Simulation summary

H$_{2}$ adsorbed on hydroxylated β-Ga$_{2}$O$_{3}$(010) with 5.8 terminal OH and 5.8 bridging OH per nm², molecular adsorbate, areal density 0.73 nm⁻² / r2SCAN+rVV10 / closest nonbonded contact between adsorbate H and surface Ga: 2.72 Å / largest change in hydrogen-hydrogen bond length on adsorption: 0.007 Å